Simulation summary

## Mo3CoB3 (Cmcm)
GGA-PBEsol results
cell length a: 3.142 Å
b-axis length: 8.385 Å
unit-cell edge length c: 10.69 Å

## LaPdCu4 (R3m)
GGA-PBEsol results
cell length a: 4.963 Å
unit-cell edge length c: 13.13 Å

## PbSe (I4/mmm), gold on the lead site (AuPb), under +1% of biaxial strain in the (001) plane, 25% Au
GGA-PBEsol results
cell length a: 4.407 Å
unit-cell edge length c: 5.744 Å
average distance from the dopant site to its 6 nearest neighbors: 2.967 Å
change in average atomic volume: -5.378 %

## NbWSSe3 (Pm)
PBE+D3(BJ) results
cell length a: 5.756 Å
b-axis length: 3.321 Å
unit-cell edge length c: 12.44 Å
interaxial angle β in the conventional cell: 90.00 degrees

## B3P2Sb (I-4m2)
GGA-PBEsol results
cell length a: 3.353 Å
unit-cell edge length c: 14.38 Å
ρ: 4.439 g/cm^3
average nearest-neighbor distance: 2.025 Å
average distance d_avg from Sb to the 4 nearest atoms: 2.202 Å

## WTaC (P3m1), boron on the carbon site (BC), 1 in 9
r²SCAN results
cell length a: 3.089 Å
unit-cell edge length c: 4.772 Å
average distance from the dopant site to its 6 nearest neighbors: 2.181 Å
change in average atomic volume: 0.447 %

## Al5Mo (R-3c), niobium on the molybdenum site (NbMo), 1 in 8
GGA-PBE results
cell length a: 4.961 Å
unit-cell edge length c: 26.36 Å
average distance from the dopant site to its 12 nearest neighbors: 2.816 Å
change in average atomic volume: 0.620 %

## CdTe (P3m1)
GGA-PBEsol results
cell length a: 4.585 Å
unit-cell edge length c: 7.519 Å

## rock-salt LaS (Fm-3m)
GGA-PBE results
cell length a: 5.878 Å
ρ: 5.592 g/cm^3
average nearest-neighbor distance: 2.939 Å
average distance d_avg from S to the 6 nearest atoms: 2.939 Å
measured: a = 5.857 Å (rocksalt, powder XRD), density 5.75 g/cm³ (293 K)

## NiCoSi4 (P4/mmm)
GGA-PBEsol results
cell length a: 3.768 Å
unit-cell edge length c: 5.341 Å

## WSeTe, 2D slab
GGA-PBE results
cell length a: 3.431 Å
thickness between the outermost atoms: 3.496 Å

## zinc-blende CuCl (F-43m)
GGA-PBEsol results
cell length a: 5.294 Å
measured: a = 5.41 Å (zincblende (B3), 298 K)

## wurtzite AlN, silicon on the nitrogen site (SiN), 1 in 18
GGA-PBE results
cell length a: 3.169 Å
unit-cell edge length c: 5.131 Å
average distance from the dopant site to its 4 nearest neighbors: 2.272 Å
change in average atomic volume: 4.943 %

## Hg4Se3Te (P3m1)
r²SCAN results
cell length a: 4.441 Å
unit-cell edge length c: 14.54 Å

## BeLaSbO (P4/nmm)
GGA-PBE results
cell length a: 4.120 Å
unit-cell edge length c: 9.429 Å

## In2BrI (Amm2), selenium on the bromine site (SeBr), 1 in 6
GGA-PBE results
cell length a: 4.644 Å
b-axis length: 4.850 Å
unit-cell edge length c: 12.72 Å
⟨dNN⟩ at the dopant site: 2.785 Å
change in average atomic volume: -3.059 %

## ZnMg5O6 (C2/m), gold on the magnesium site (AuMg) (site 3 of 3), 20% Au
GGA-PBEsol results
cell length a: 13.05 Å
b-axis length: 3.075 Å
unit-cell edge length c: 6.302 Å
average distance from the dopant site to its 6 nearest neighbors: 2.321 Å
change in average atomic volume: 8.800 %

## willemite-II Si3N4, indium on the silicon site (InSi), 1 in 12
GGA-PBE results
cell length a: 6.591 Å
average distance from the dopant site to its 4 nearest neighbors: 2.083 Å
change in average atomic volume: 4.801 %

## Mg2CdSe2S (Cmc21), As substituting for Se, 8.33% As
r²SCAN results
cell length a: 12.62 Å
b-axis length: 7.283 Å
unit-cell edge length c: 6.765 Å
average distance from the dopant site to its 4 nearest neighbors: 2.625 Å
change in average atomic volume: 0.263 %

## Sn2GeSi (P3m1)
r²SCAN results
cell length a: 4.278 Å
unit-cell edge length c: 14.14 Å

## Si3Ge2Sn (P3m1)
GGA-PBEsol results
cell length a: 4.033 Å
unit-cell edge length c: 9.895 Å

## TiGeO4 (Cmmm)
GGA-PBE results
cell length a: 6.478 Å
b-axis length: 6.505 Å
unit-cell edge length c: 2.920 Å

## tungstenite (WS2) (P63/mmc)
r2SCAN+rVV10 results
cell length a: 3.173 Å
unit-cell edge length c: 12.48 Å
ρ: 7.566 g/cm^3
average nearest-neighbor distance: 2.409 Å
average interlayer spacing: 6.240 Å
measured: a = 3.154 Å (2H), density 7.5 g/cm³ (tungstenite, hexagonal, 283 K)

## VScSi2S2 (P4mm)
GGA-PBEsol results
cell length a: 3.415 Å
unit-cell edge length c: 7.664 Å